[HSE06-D3(BJ)//r2SCAN+rVV10] α-cristobalite SiO2(101) with 4.9 NH2 per nm², etch step (*O)3SiF + HF(g) → (*O)2SiF2 + *OH (HF breaking the Si-O back bond, with a neighbouring group of the surface as the proton's relay), 1.63 nm² cell (remark: r2SCAN+rVV10 missed its lab check on barriers; the surface is metastable, as it has a lower form): activation barrier (from the adsorbed state) = 1.25 eV, transition-state energy (relative to the separated reactants) = 0.62 eV, reverse barrier = 0.87 eV